DFT results

When N substituting for C (next to 2 Hf and 4 Ta) in HfTaC2 (space group P4/mmm) (25% N) is calculated with rev-vdW-DF2, the mean density of states in a window of roughly ±0.4 eV centred on EF is 0.287 states/eV per atom.
We ran DFT-PBE on a neutral interstitial Li atom (Li_{i}) in CGeSi2 (space group P-4m2) (32-atom cell) and found that its mean density of states in a window of roughly ±0.4 eV centred on EF is 0.187 states/eV per atom.